{"compound": "Rh₂NiGe", "space_group": "No. 225", "system": "(110) face, 4.2 Å thin film", "method": "HISS", "work function [eV]": 4.67}
{"compound": "ScPd₅Ag₂", "space_group": "No. 139", "system": "(100) face, 8.0 Å thin film", "method": "HSE", "work function [eV]": 4.52}
{"compound": "TaCo₃", "space_group": "No. 139", "system": "(100) face, 3.6 Å thin film", "method": "r²SCAN", "work function [eV]": 4.18}
{"compound": "Au₂GaSn₂", "space_group": "No. 36", "system": "(010) face, 19.4 Å thin film", "method": "MGGAC", "work function [eV]": 4.57}